Calculated properties

trigonal PdCo5 [P-3m1, No. 164] by GGA-PBEsol => lowest ω_opt(Γ) (< 0 if imaginary) 72.53 1/cm
cubic Ga7Ag [Fm-3m, No. 225] by HSE => volume 18 Å3/atom
monoclinic Ti4SiO [P2/m, No. 10] by LDA => DOS within ~0.2 eV of E_F 0.959 states/eV per atom
Sr4As2ClBr [P2/m], -1% biaxial strain in the (100) plane by GGA-PBEsol (remark: doubtful) => direction-averaged optical dielectric constant 6.067, static refractive index n(0) averaged over directions 2.463